Simulation summary

Si0.5Ge0.5(100)-2×1 with one F saturating the dangling bond of each dimer atom, etch step H(g) → H (on the site's neighbour Ge), with the surface's Ge-Ge parted (the first reaction of H• near the Ge-Ge back bond of (*Ge)(*Si)(*SiF)GeF), near the site: one Ge that starts bonded to Si at 2.37, Ge at 2.43, Ge at 2.45 and Ge at 2.45 Å, 1.22 nm² cell; r²SCAN+rVV10 (remark: not checked against measurements; one random arrangement of the alloy); reaction energy (from the separated reactants to the product) -1.09 eV
gas-phase protolysis SiH(N(CH3)2)(NH2)2 + NH3 → Si(N(CH3)2)(NH2)3 + H2; ωB97M-V//ωB97X-D3(BJ) (remark: this method missed its lab check on activation energies); activation enthalpy at 298 K (from separated reactants, singlet path) 139.9 kJ/mol
reaction MoCpN(CO)* → MoCpN* + CO* on Mo(110) precovered with 10.7 O per nm², slab cell with a surface area of 1.12 nm²; rev-vdW-DF2 (remark: the layer has a lower arrangement that the search missed; the barrier may be far too high, as the path may not begin at the reactant's lowest pose; the layer rearranges into a higher form than its reference, and a lower one may exist); Mo-C distance in the transition state (breaking bond) 3.13 Å; magnitude of the transition state's imaginary frequency (rigid slab) 104 cm-1; net Bader charge on the adsorbate in the transition state -0.49 e; zero-point correction to the forward barrier -0.01 eV
a-In–Ga–Zn–O with cation ratio In:Ga:Zn = 2:3:1, O atom (neighbours Zn at 2.01 Å (which has 3 O), In at 2.12 Å (5 O), In at 2.15 Å (6 O), In at 2.30 Å (6 O); 2.71 Å from the defect) at an O vacancy (charge 0; the missing O was bonded to 2 In, 1 Ga and 1 Zn; nearest metals Zn at 1.6 Å, Ga at 1.7 Å, In at 2.4 Å, In at 2.6 Å and In at 3.5 Å), 1 eV broadening, energies calibrated against the measured ZnO peak; r²SCAN with a full core hole (remark: not checked against measurements; a learned potential made the glass); peak cross-section of the O K-edge absorption (1st of 2 peaks) 1.14 Mb; peak cross-section of the O K-edge absorption (2nd of 2 peaks) 0.77 Mb
aqueous reaction Si(NH2)F2-N(SiH3)2 + H3PO4 + H3O⁺ (Si–N cleavage, silicon nitride cluster model), explicit solvation by 3 extra waters, 1 molar etchant in preassociated form, associative channel; r²SCAN-D4/SMD//B3LYP-D4 (remark: this method missed its lab check); Gibbs energy of the reactant complex relative to the separated reactants (25 °C) 13.3 kJ/mol; Gibbs energy of the first intermediate relative to the separated reactants (adduct, 25 °C) -20.0 kJ/mol; Gibbs energy of the second transition state relative to the separated reactants (Si-O forms, 25 °C) -12.5 kJ/mol; Gibbs energy of the second intermediate relative to the separated reactants (adduct, 25 °C) -27.7 kJ/mol; Gibbs energy of the third transition state relative to the separated reactants (H transfer, 25 °C) -4.1 kJ/mol; Gibbs energy of the third intermediate relative to the separated reactants (adduct, 25 °C) -50.7 kJ/mol
isolated neutral La–Pb atom pair, lowest state found, E(AB) − E(A) − E(B); scalar-relativistic CCSD(T) (remark: not checked against measurements; less sure, as one determinant describes the pair poorly); interaction energy (0.8 Å apart) 969.6 eV
surface reaction CCCC(CF)O* → CCCC(C)O* + F* over θ-CuAl2(101) (Al/Cu termination); optB88-vdW//rev-vdW-DF2 (remark: not checked against measurements; the surface itself rearranges); reaction energy (each species adsorbed separately) -1.82 eV
SiH(CH3)3* → SiH(CH3)2* + CH3* on Pt(111); harmonic transition-state theory on RPBE//rev-vdW-DF2 (remark: it probably has a faster way to split; the reactant is unbound in this method, so this means little); log10 of the forward rate constant in s⁻¹ (200 °C) -2.0; log10 of the forward rate constant in s⁻¹ (300 °C) 0.4; log10 of the forward rate constant in s⁻¹ (400 °C) 2.1